Computed values

r²SCAN run on monoclinic Y-Ga-Al compound Y3Ga4Al7 [#12] (remark: metallic, and in good metals electrons carry most of the heat) finished: ratio of bulk to shear moduli (K/G) = 1.83, longitudinal sound velocity = 5.56 km s⁻¹, speed of sound (transverse waves) = 3.13 km s⁻¹, Debye velocity = 3.48 km s⁻¹, Debye characteristic temperature = 390 K, minimum lattice thermal conductivity = 0.93 W/m·K
r²SCAN run on MgPd4Au [Cmmm] (remark: metallic, and in good metals electrons carry most of the heat) finished: ratio of bulk to shear moduli (K/G) = 3.00, longitudinal sound velocity = 4.38 km s⁻¹, speed of sound (transverse waves) = 2.11 km s⁻¹, Debye velocity = 2.37 km s⁻¹, Debye characteristic temperature = 283 K, minimum lattice thermal conductivity = 0.77 W/m·K